DFT results

SrCa4Ag5 (P4/mmm), +1% biaxial strain in the (001) plane, other dimensions held by HISS (remark: doubtful) -> N(E) within ~0.2 eV of E_F 0.586 states/eV per atom
POF (P2₁, No. 4), +1.2% [001] uniaxial strain by rVV10 (remark: doubtful) -> hole effective mass (harmonic mean over directions) 1.187 m_e